DFT results

We ran EAM (force field) on TaTiPtAl3 (P-6m2) (remark: doubtful: it relaxed to a cell whose proportions differ from the given one's by over 8%) and found that its configurational energy (P63mc ordering taken as zero) is -9.396 meV atom⁻¹. When HfTiAsSb (P3m1) (P3m1 site ordering, fraction of unlike pairs = 25%) is calculated with HSE06 (remark: doubtful: it includes the strain energy of another functional's geometry), the configurational energy (P63mc ordering taken as zero) is -62.88 meV atom⁻¹. When antimony selenobromide (P3m1) (P3m1 site ordering, fraction of unlike pairs = 25%) is calculated with PET-OMat-S (machine-learned potential) (remark: doubtful: it includes the strain energy of another functional's geometry), the configurational energy (P63mc ordering taken as zero) is 154.7 meV atom⁻¹. We ran SCAN on Ga4SbAs3 (Pm) (remark: doubtful: it includes the strain energy of another functional's geometry) and found that its configurational energy (P63mc ordering taken as zero) is 4.947 meV atom⁻¹.